First-principles data

We ran r²SCAN+D3(BJ) on ZrPtS4 [P2/m, #10] (+1% biaxial strain parallel to (100)) and found that its average volume per atom is 21 A^3/atom. When ZrCoPtAl [F-43m, #216] (at the lattice parameters of TiCoPtAl) is calculated with PBEsol, the net magnetic moment μ is 0.2 μB per atom. When Ta3MoN2 [P3m1, #156] (-3% biaxial strain parallel to (0001)) is calculated with HISS+SOC, the average DOS within approximately ±0.2 eV of the Fermi level is 0.416 states/eV per atom, the energy difference ΔE with respect to the unstrained lattice is 16.23 meV/atom and the avg. in-plane stress (+ = tension) is -8.627 GPa. We ran MACE-MPA-0 (machine-learned potential) on K4Pt2Te3Se [Cm] (+0.8% biaxial strain in the (100) plane) and found that its average volume per atom is 33 A^3/atom. We ran r2SCAN on La5ScSb6 [C2/m] and found that its theoretical band gap is 0.0 eV. We ran r²SCAN+D3(BJ) on C4H5N3Se [P-1] (at 4.5 GPa) and found that its average volume per atom is 9 A^3/atom. When PdNi2Sn [P4/mmm] is calculated with PBEsol, the average DOS within approximately ±0.2 eV of the Fermi level is 0.595 states/eV per atom and the average Fermi velocity is 1.691 10⁵ m/s. We ran PBEsol on Y3ScGa4O12 [Pm, #6] and found that its minimum optical phonon frequency ω_min at the Γ point (imaginary modes negative) is 99.12 cm⁻¹, its ⟨ε∞⟩ is 4.690 and its direction-averaged n(0) is 2.166. When C14H12N2S4 [P-1, #2] is calculated with LDA, the hole eff. mass (directional harmonic avg.) is 4.335 m_e. We ran vdW-DF3-opt1 on C12H10I2ZnN2O4 [P-1, #2] and found that its theoretical band gap is 1.4 eV. When UIrSb [F-43m, #216] is calculated with LDA, the net magnetic moment μ is 0.7 μB per atom. When Co2PdSiO4 [Fmm2, #42] (-3% biaxial strain parallel to (001)) is calculated with mBEEF, the maximum local spin moment is 2.511 Bohr magnetons, the energy difference ΔE with respect to the unstrained lattice is 12.01 meV/atom and the avg. in-plane stress (+ = tension) is -4.983 GPa. We ran r2SCAN on KMgCuSe2 [P2/c, #13] (remark: doubtful: it includes the strain energy of another functional's geometry) and found that its formation energy is -1.1 eV atom⁻¹. When Cs4CuHgAs2 [C2/m, #12] is calculated with r2SCAN, the average DOS within approximately ±0.2 eV of the Fermi level is 0.559 states/eV per atom. We ran LDA on CaMnAl6 [P4/mmm, #123] (remark: doubtful) and found that its spin polarisation of the electronic states near the Fermi level is -22.92 %. When Ba2Au6MgTl5 [Pm, #6] is calculated with PET-MAD-S 1.6 (machine-learned potential), the bulk modulus K is 45 GPa.